First-principles data

Sr8Cu7Pd (space group Amm2), close pair / r2SCAN / shortest distance between the two Pd atoms 2.705 Å
triclinic B4Co9P2Pd (space group P1), close pair / r2SCAN / shortest distance between the two Pd atoms 2.674 Å
triclinic PdPt11Te6 (space group P1), close pair / r2SCAN / shortest distance between the two Pd atoms 2.718 Å
monoclinic Ir10La6Pd2Sb9Sc3 (space group C2), middle pair / r2SCAN / shortest distance between the two Pd atoms 4.339 Å
monoclinic Hf7N8Pd (space group Cm), far pair / PBEsol (remark: doubtful: a label or description may not fit the structure that was computed) / shortest distance between the two Pd atoms 2.698 Å
triclinic Hf14Ir19Pd2Sc14 (space group P-1), middle pair / r2SCAN / shortest distance between the two Pd atoms 4.396 Å
rhombohedral PdW15 (space group R-3m), close pair / r2SCAN / shortest distance between the two Pd atoms 2.841 Å